Simulation summary

In2CS (space group R3m, No. 160) by vdW-DF2 => E_f 0.13 eV per atom
Ca2MgPdCu (space group Imm2, No. 44) by DFT-PBEsol => E_f -0.36 eV per atom
fluorite-type silicon(IV) oxide by DFT-PBE => E_f -1.47 eV per atom [expt.: SiO2 (alpha, P3121): formation enthalpy = -3.1471 eV/atom (298 K)]
TaTiSiGe (space group Pm, No. 6) by DFT (LDA) => E_f -0.54 eV per atom
Cu2GaAlTe4 (space group I-4, No. 82) by PBEsol+D3 => E_f -0.16 eV per atom
Hf4PtS2Se8 (space group P3m1, No. 156) by DFT-r2SCAN (remark: doubtful: it includes the strain energy of another functional's geometry) => E_f -1.39 eV per atom
TiPt3S4Se4 (space group P2/m, No. 10) by DFT (LDA) (remark: doubtful: it includes the strain energy of another functional's geometry) => E_f -0.60 eV per atom
NaSmS2 (space group P4/mmm, No. 123) by PET-OMat-S (machine-learned potential) => E_f -1.72 eV per atom
CdZn2Al2O6 (space group R3m, No. 160) by DFT-r2SCAN (remark: doubtful: it includes the strain energy of another functional's geometry) => E_f -2.18 eV per atom
CsLi3Fe4F12 (space group Pm, No. 6) by PBE+U => E_f -2.73 eV per atom
Hf3NbSi8 (space group C222, No. 21) by DFT-PBE => E_f -0.52 eV per atom
Mo3ReS5Se3 (space group P3m1, No. 156) by PBE+D3(BJ) => E_f -0.73 eV per atom